DFT results

[PBEsol on r2SCAN+rVV10 geometries] rocksalt CaO with 8 Ca replaced by Sr in a supercell of 16 formula units, single stress-free SQS cell, P1, axes apc ≤ bpc ≤ cpc (remark: not checked against measurements): average Born effective charge of Sr along the a axis = 2.46 e, mean Born effective charge Z*bb of Sr = 2.48 e, average Born effective charge of Sr along the c axis = 2.48 e, average Born effective charge of Ca along the a axis = 2.36 e, mean Born effective charge Z*bb of Ca = 2.35 e, average Born effective charge of Ca along the c axis = 2.35 e
[HSE06 hybrid DFT] 4H-SiC (space group P63mc), Sc on Si's site next to interstitial O, 4H polytype, charge +1, spin 1, on the quasi-cubic site of Si, about C1 symmetry, nucleus: Si with 4 C at 1.83 to 1.88 Å, 1.83 Å from the atom with the most spin, mean of 2 alike (remark: the ground state is unsure; the isotropic part lacks core polarization): ²⁹Si Fermi contact term = 13.4 MHz, axial spin-dipolar term b of the ²⁹Si A-tensor (A∥ = a_iso + 2b) = -0.30 MHz
[LAK on r2SCAN+rVV10 geometries] 2H-MoTe2 (P63/mmc) with V on 2% of the Mo sites (2.6×10²⁰ cm⁻³), bulk layered crystal, periodic array of neutral dopants, at the undoped r2SCAN+rVV10 lattice, no spin-orbit coupling (remark: the same calculation in HSE06 missed its lab check): rigid-band optical mass of the undoped host at the same hole density = 1.13 m₀, bare plasma energy for the same number of holes in the rigid bands of the undoped host = 0.562 eV
[DD-PBE0 on HSE06 geometries] wurtzite AlN (space group P6_3mc, No. 186), Pt-on-Al substitution, charge -2, spin 1/2, about C1 symmetry, nucleus: Al with 4 N at 1.88 to 1.89 Å, 5.08 Å from the atom with the most spin: quadrupole coupling constant CQ(²⁷Al) = 0.21 MHz, ∫(ρ↑ − ρ↓) dV over the atom's Voronoi cell = 0.003 electrons
[PBEsol ΔSCF on r2SCAN+rVV10 geometries] bare Si(100) p(2×2) surface with tilted dimers, C atom (bonded to 3 H and Pt; C-Pt 2.05 Å) of intact adsorbed Pt(MeCp)Me3, surface concentration Γ = 0.85 nm⁻² (remark: not checked against measurements; partly dissociated, with a bond stretched by over 18%; at best metastable, as a reacted form is lower): core-level C 1s binding-energy shift (relative to C bonded to 3 H and Pt in gaseous Pt(MeCp)Me3) = -0.67 eV
[HSE06 on r2SCAN geometries] amorphous In-Zn oxide (In:Zn = 1:3), O atom (bonded to 4 Zn; 2.99 Å from the defect) at interstitial H (charge +1; as a hydroxyl; nearest metals Zn at 2.3 Å, Zn at 2.5 Å, Zn at 2.5 Å, Zn at 2.5 Å and In at 2.6 Å) (remark: such values missed their lab check; a learned potential made the glass): oxygen-17 quadrupolar coupling C_Q = -1.93 MHz
[RPBE on rescaled r2SCAN geometries] Os (space group P6_3/mmc, No. 194), freestanding 1.08 nm (0001) film, thickness: 5 atomic layers, adsorbate: H (ordered, top side only), coverage: 7.7 atoms/nm²: Fermi-level DOS normalized per conductor atom = 1.11 states/(eV atom)
[HISS] beta-Si3N4, C-C pair (C_Si–C_Si), spin-polarized, total moment 0 μB at charge state 0 and 1 μB at charge state -1, not the lowest-energy structure but a metastable one at charge state 0 (remark: one charge is never the lowest (negative U); the pair isn't bound at some charges; such values missed their lab check): reorganization energy in charge state 0, from the optimized geometry of charge state -1 = 1.06 eV, Huang–Rhys factor in charge state 0, starting from the geometry of charge state -1 = 11, ħΩ (charge 0, 0/-1 configuration coordinate) = 92 meV, reorganization energy in charge state -1, from the optimized geometry of charge state 0 = 0.95 eV, Huang–Rhys factor in charge state -1, starting from the geometry of charge state 0 = 10, ħΩ (charge -1, 0/-1 configuration coordinate) = 86 meV
[rev-vdW-DF2] bilayer of GaSe-type Ga2SeTe (Se-Ga-Ga-Te from the bottom) on ZrSe2 sliding from AbC AbbA to AbC BccB stacking, atomic planes listed from the bottom, A/B/C for anions, layers strained to share one in-plane unit cell (remark: not checked against measurements; rough, as the gap is nearly or fully closed): Δ(V_vac,top − V_vac,bottom) = -20.2 mV, 2D switchable OOP polarization (half the absolute change in dipole moment per area) = 0.089 pC/m
[ωB97X-D3(BJ)] the product complex of the gas-phase ligand exchange Zr(CH3)Cl3 + Al(CH3)3 → Zr(CH3)2Cl2 + Al(CH3)2Cl, singlet: entropy minus the summed entropies of the isolated reactants, all at 1 bar and 298 K = -190.1 J/(mol K), Zr–Al bond length (additional bond between the reactants) = 2.78 Å, MBO(Zr–Al) for the additional bond between reactants 1 and 2 = 0.15, Zr–C bond length (additional bond between the reactants) = 2.65 Å, MBO(Zr–C) for the additional bond between reactants 1 and 2 = 0.33, net charge of the first reactant fragment from Hirshfeld population analysis = -0.11 e
[r2SCAN on HSE06 geometries] corundum (Al2O3), Zn-Mg pair (Zn_Al–Mg_Al), charge -1, spin 1/2, about C1 symmetry, nucleus: Mg with 6 O at 1.93 to 2.09 Å, part of the defect, 1.98 Å from the atom with the most spin (remark: HSE06, which gave the structure, may spread the hole too far): ∫(ρ↑ − ρ↓) dV over the atom's Voronoi cell = -0.001 electrons
[RPBE//r2SCAN+rVV10] Ru(0001) clean surface, reaction RuCp2 → Ru(C5H5)* + C5H5* (dissociative adsorption), 1.01 nm² surface cell (remark: r2SCAN+rVV10 missed its lab check on barriers; a higher saddle may lie on the way; crowded by its periodic images; the saddle covers only a later part of the step; the saddle covers only part of the step; the saddle may be that of another motion): activation energy for the back reaction = 0.71 eV
[DD-r2SCAN] diamond (C), Sn-Al pair (Sn_C–Al_C), lowest-energy structure taken separately for each charge: lowest eigenvalue of the elastic dipole tensor in charge state +1, with the Fermi level at the VBM (positive for lattice expansion) = 35.8 eV, intermediate principal value of the elastic dipole tensor (positive = expansive) for charge state +1, Fermi level at the VBM = 79.9 eV, elastic dipole tensor, max. principal value (q = +1, EF at VBM, > 0 for expansion) = 79.9 eV
[transition-state theory with Eckart tunneling on PW6B95-D3(BJ)//ωB97X-D3(BJ)] oxo-transfer reaction RhH(CO)3 + N2O → RhH(O)(CO)3 + N2 in the gas phase (remark: the same calculation in ωB97M-V missed its lab check on rates; part of the path wasn't followed, so the barrier may be higher; a far lower saddle may exist): log₁₀ of the second-order rate constant (cm³ molecule⁻¹ s⁻¹) in the infinite-pressure limit at 100 °C = -40.6, log₁₀ of the second-order rate constant (cm³ molecule⁻¹ s⁻¹) in the infinite-pressure limit at 200 °C = -34.6, log₁₀ of the second-order rate constant (cm³ molecule⁻¹ s⁻¹) in the infinite-pressure limit at 300 °C = -30.7, log₁₀ of the second-order rate constant (cm³ molecule⁻¹ s⁻¹) in the infinite-pressure limit at 400 °C = -28.0
[r2SCAN+rVV10] clean Ir(111) surface, band of the antisymmetric C-H stretch of CH3 bonded to N (the 2nd highest in wavenumber of 3 such; 8 modes per cell) at the reacting site after the step Hf(NMe2)4 → Hf(NMe2)3* + NMe2*, cell area 1.0 nm² (remark: such values missed their lab check in r2SCAN+rVV10; the product may have lower forms): lowest harmonic frequency in the band = 2984 cm⁻¹, highest harmonic frequency in the band = 3082 cm⁻¹
[LAK on r2SCAN geometries] heavily doped Si (Fd-3m) with Mg substituting for 1.56% of the host atoms (7.7×10²⁰ cm⁻³), periodically doped with neutral impurities, r2SCAN cell parameters from before doping, excluding SOC (remark: not checked against measurements; its carriers are neither clearly free nor bound): ΔEC on doping (host-core aligned) = 0.067 eV, fraction of spectral weight preserved at the conduction band edge = 96 %, Mg-projected weight of the conduction-band edge = 0.5 %, conduction-band-edge spin splitting ΔEc (minority − majority) = 0.021 eV
[harmonic transition-state theory on r2SCAN+rVV10//rev-vdW-DF2] Rh(CH2CHCH2)3* → Rh(CH2CHCH2)2* + CH2CHCH2* on NH-precovered Rh(211) (7.9 NH/nm²), surface cell area 1.78 nm² (remark: the same calculation in rev-vdW-DF2 missed its lab check on clean surfaces' barriers; the slab's lower magnetic state isn't used; may be too fast, as any rise to the separated fragments isn't counted): log10 of the reactive sticking coefficient at 300 °C, neglecting site blocking by the layer = 0.0
[BEEF-vdW on rev-vdW-DF2 geometries] clean (-111) surface of monoclinic ZrO2, ordered monolayer of the carboxylic acid C12H22O2 (R-COOH → RCOO* + H*, R = undec-10-enyl, H* on a surface anion) (remark: this kind of calculation missed its lab check): grafting density σ with the lower energy per molecule (tested at 2.25 and 4.51) = 2.25 molecules/nm²
[RPBE on r2SCAN geometries] AlAs (space group F-43m, No. 216), aluminum recoil atom, struck atom bonded to 4 As, 22.6 eV transferred, single event, 144 atoms per cell, 0 K, initial momentum along [-1 -0.72 0.65], 11° off the direction to a bonded atom, As lying 2.4 Å downrange at a lateral offset of 0.5 Å (remark: not checked against measurements): maximum potential energy along the trajectory relative to the perfect crystal = 16.72 eV
[rev-vdW-DF2] *SiH4 + *F → *SiH3 + *HF on tetragonal WSi2(112), Si-terminated, with 16.9 F/nm² preadsorbed, surface cell area 1.24 nm² (remark: not checked against measurements; the surface itself rearranges; the layer rearranges into a lower form than its reference; the layer rearranges into a higher form than its reference, and a lower one may exist; the layer has a lower arrangement that the search missed; may include a further rebuilding of the surface): energy of reaction with all species adsorbed separately = 1.00 eV
[rev-vdW-DF2] amorphous SiO2 with 4.1 OH per nm², band of the Si-O stretch of OH bonded to Si (the lower in wavenumber of 2 such; one mode per cell) at the reacting site before the step O-H* + O-SiCl3* → (O)2SiCl2* + HCl (earlier: SiCl4 binds at O-H and loses Cl as HCl), 1.5 nm² cell (remark: such values missed their lab check in r2SCAN+rVV10; one small patch, and a learned potential made the glass): harmonic vibrational wavenumber ν̃ = 904 cm⁻¹
[optB88-vdW//rev-vdW-DF2] adsorbed CCN on Pt(111) (remark: the same calculation in rev-vdW-DF2 missed its lab check): ΔE_form with CH4, NH3 and H2 gases as the energy reference = 3.75 eV
[HSE06 on r2SCAN geometries] non-crystalline Ga-Zn oxide of metal composition Ga:Zn = 2:1, O atom (neighbours Ga at 1.83 Å (which has 4 O), Ga at 1.94 Å (5 O), Ga at 1.95 Å (4 O); 2.88 Å from the defect) at interstitial H (charge -1; as H on metal; nearest metals Ga at 1.6 Å, Zn at 2.5 Å, Zn at 3.0 Å, Zn at 3.1 Å and Zn at 3.2 Å) (remark: such values missed their lab check; a learned potential made the glass; usually not the lowest form at this charge): oxygen-17 quadrupolar coupling C_Q = 3.91 MHz, EFG asymmetry parameter η = 0.77
[r2SCAN+rVV10] amorphous Hf2Si2O5N2 network, one He atom, at one cell's bottleneck, in a ring of 3 Hf, 2 Si, 2 N and 3 O atoms, centred 1.93 Å from the nearest atom of the undisturbed glass, closest contact He to O 2.08 Å, at the transition state (remark: a learned potential made the glass): rigid-host harmonic ω_max of the guest = 620 cm⁻¹, guest harm. vib. freq. (2nd highest, glass fixed) = 410 cm⁻¹